Y3In3ZrTe8 in #166, point defect As_Te (6-fold site), doped with 12.5% arsenic
functional: r²SCAN
computed electronic gap between occupied and empty levels: 0.000 eV

baddeleyite-type titanium(IV) oxide
functional: r²SCAN
unit-cell edge length a: 4.804 Å
cell parameter along the b axis: 4.867 Å
c: 5.040 Å